Calculated properties

a mean-field microkinetic model on r2SCAN+rVV10//rev-vdW-DF2 (worse than guessing on published processes) predicts that thermal ALD of MoSi2 on Si-terminated hexagonal MoSi2(10-11) from MoBr4, then SiH4 (doses: 10 Pa for 2 s then 100 Pa for 10 s, with 5 s purges) (remark: this model missed its lab check; growth from the precursor alone may be false; some by-products' volatility is assumed; saturation is unsure, as dense layers rebuild the surface; no growth of MoSi2, with solid MoBr2 favoured; that may be false, as this functional puts deposition too far uphill) has a net per-cycle Mo growth at 100 °C of 0.00 atoms/nm² and a net per-cycle Si growth at 100 °C of 0.00 atoms/nm².

a mean-field microkinetic model on r2SCAN+rVV10//rev-vdW-DF2 (worse than guessing on published processes) gives thermal ALD of Mo on Mo(110) from MoCp2Cl2, then CH3CH2I, then H2 (doses: 10 Pa for 2 s then 100 Pa for 10 s then 100 Pa for 10 s, with 5 s purges) (remark: this model missed its lab check; the precursor already loosens a ligand as it lands; the model has no sink for the precursor's carbon, so any that stays limits growth; no growth of Mo, with solid MoC favoured; that may be false, as this functional puts deposition too far uphill) a net per-cycle Mo growth at 200 °C of 0.00 atoms/nm², a net per-cycle Mo growth at 300 °C of 0.00 atoms/nm² and a net per-cycle Mo growth at 400 °C of 0.014 atoms/nm².

a mean-field microkinetic model on rev-vdW-DF2 (worse than guessing on published processes) predicts that the three-pulse thermal ALD process for Mo5Si3 with MoO2Br2 first, Si2Cl6 second and H2 third on Si-terminated Mo5Si3(110) (doses: 10 Pa for 2 s then 100 Pa for 10 s then 100 Pa for 10 s, with 5 s purges) (remark: this model missed its lab check; saturation is unsure, as dense layers rebuild the surface; no growth of Mo5Si3, with solid SiO2 favoured; that may be false, as this functional puts deposition too far uphill) has a net per-cycle Mo growth at 400 °C of 0.00 atoms/nm² and a net per-cycle Si growth at 400 °C of 0.00 atoms/nm².